First-principles data

Q: What does revPBE give for HfSi2Zr (P2_1/m, no. 11)?
A: The density of states within about 0.2 eV of the Fermi level is 0.252 states/eV per atom.